First-principles data

Q: What does PET-OMAD-S (machine-learned potential) give for ordered Sc0.5Al0.5N (space group R-3m, #166)?
A: The K_0 is 226 GPa.

Q: What does PW91 give for fluorite-type niobium dihydride?
A: The K_0 is 177 GPa.

Task: estimate the PBE result for PtNi3 (space group Pm-3m, #221) (lattice parameters set to Ni3Fe values).
Answer: K_0 320 GPa

Q: What does MACE-MPA-0 (machine-learned potential) give for ordered In0.8Al0.2Sb (space group R3m, #160)?
A: The K_0 is 42 GPa.